Mn at the Σ5 CSL twist boundary on the (001) plane of fcc Rh, 1.38 solute atoms per nm² / RPBE (remark: the same calculation in r2SCAN missed its lab check; the functionals disagree on the sign) / minimum segregation energy over all sites, relative to the most stable bulk Rh site (negative if bound): -0.08 eV